Sc(C<sub>2</sub>H<sub>5</sub>)Cl<sub>2</sub>* + H* → ScCl<sub>2</sub>* + C<sub>2</sub>H<sub>6</sub>* on Al<sub>3</sub>Sc(111) (Al/Sc termination) by rev-vdW-DF2 → breaking Sc-C bond distance at the TS 3.78 Å, C-H bond length in the transition state (forming bond) 1.78 Å, magnitude of the TS imaginary frequency with the slab atoms held fixed 730 cm^-1, net Bader charge of the adsorbate at the transition state -0.96 e, ZPE(TS) − ZPE(reactant state) -0.06 eV